DFT results

## TiCl4(ads) on clean Ru(0001), not dissociated, surface concentration 0.99E14 cm-2
vdW-DF2 results
remark: the same calculation in r2SCAN+rVV10 missed its lab check
adsorption energy (negative if bound): -1.78 eV

## dehydrated amorphous SiO2 with strained, exposed Si sites and 1.4 free OH/nm², Si atom (in SiH3; bonded to 3 H, and to O of the surface) of reacted trisilylamine (split into H6NSi2 (on Si) and SiH3 (on O)), at a coverage of 0.69/nm²
PBEsol ΔSCF on r2SCAN+rVV10 geometries results
remark: its lab check passed, but had no case like this; one small patch, and a learned potential made the glass; the surface is metastable, as it has a lower form; other products may be lower
Si 2p3/2 core-level binding energy (CLBE, from the surface's pre-adsorption vacuum level, aligned to one measured peak): 107.13 eV
Si 2p3/2 core-level shift with respect to the substrate line: -1.44 eV

## CH3NH2 adsorbed on Si-terminated ZrSi2(021) (axes c < a < b)
RPBE//rev-vdW-DF2 results
remark: the same calculation in rev-vdW-DF2 missed its lab check
adsorption energy E_ads (negative = bound): -0.45 eV
energy of formation from CH4(g), NH3(g) and H2(g): 0.71 eV

## monoclinic HfO2, Ni interstitial
DFT-HSE06 results
remark: a lower state may be missing; this method missed its lab check on levels
E_ZPL (electron capture, initial charge +2): 2.99 eV
reorganization energy for electron capture by the q = +2 defect: 1.40 eV
average phonon energy for electron capture in charge state +2: 73 meV
lower bound on the Huang–Rhys factor S for electron capture in charge state +2: 19.2
classical activation energy for non-radiative electron capture by a centre of charge +2: 0.45 eV
emission maximum assuming radiative electron capture by a center of charge +2: 1.59 eV